Simulation summary

Task: estimate the phonons alone in r²SCAN, at 300 K result for Pd2AuIn intermetallic in I4/mmm.
Answer: r2SCAN electron mean free path at 300 K 29.4 nm

Task: estimate the r²SCAN result for K4Ta4Si3O18 in P-43m.
Answer: total magnetic moment per atom 0.00 μB per atom

Q: What does linear response in PBEsol give for Nb2ReOs in Fm-3m?
A: The EPC constant λ is 0.99.

Q: What does r²SCAN+rVV10 give for CsHgScSe3 in Cmcm?
A: The average volume per atom is 29.1 A^3/atom.

Task: estimate the HSE result for AgBiHgI6 in P312.
Answer: computed direct band gap 2.28 eV

Task: estimate the PBEsol, harmonic result for NaCaScF6 (sodium calcium scandium fluoride) in P3.
Answer: lowest zone-centre optic phonon wavenumber calculated with PBEsol (negative when imaginary) 61 1/cm, GGA-PBEsol frequency of the top Gamma-point phonon excluding the LO shift 443 1/cm, min ω_ph(q) over cell-doubling q (PBEsol, < 0 if imaginary) 68 1/cm, largest imaginary phonon frequency from PBEsol (shown as negative, 0 if none) 0 1/cm, highest phonon frequency calculated with PBEsol 505 1/cm and mean vibrational frequency calculated with the PBEsol functional 269 1/cm

Task: estimate the r²SCAN+rVV10 result for Zr2PCl2 in R-3m.
Answer: D_calc 4.42 g/cc, energy above the lowest-energy combination of other phases 8 meV atom⁻¹, cohesive energy per atom 5.47 eV/atom and DOS at the Fermi level 0.27 per eV per atom

Task: estimate the r²SCAN result for Y2TcH6 (yttrium technetium hydride) in Fm-3m.
Answer: α²F-weighted log-average phonon energy from r2SCAN 15.8 meV, λ_L (clean limit, r2SCAN) 107 nm, ξ_0 (clean limit, r2SCAN) 4 nm, relative width of the superconducting gap distribution on the Fermi surface (r2SCAN functional) 27 %, r2SCAN-calculated λ × mean-squared phonon energy 1910 meV² and clean-limit depairing current density 199 MA/cm²

Q: What does r²SCAN give for TaOsPt4Si (tantalum osmium platinum silicide) in P4/mmm?
A: The formation energy is -0.64 eV/atom.

Q: What does r²SCAN+rVV10 give for Rb2BiPaO6 (rubidium bismuth protactinium oxide) in Fm-3m?
A: The D_calc is 7.49 g/cc, the energy above the lowest-energy combination of other phases is -35 meV atom⁻¹ and the cohesive energy per atom is 5.21 eV/atom.

Q: What does an independent-particle absorption spectrum (r²SCAN+rVV10, shifted to HSE06's gap) give for GaSn2Br5 (gallium tin bromide) in Pbcn?
A: The refractive-index anisotropy at 589 nm is 0.141, the 589 nm refractive index is 2.63 and the computed blueshift of the optical absorption onset from the electronic band gap is 0.27 eV.

Q: What does r²SCAN+rVV10 give for Sn3Se2S4 in C2/m?
A: The formation energy is -0.49 eV/atom.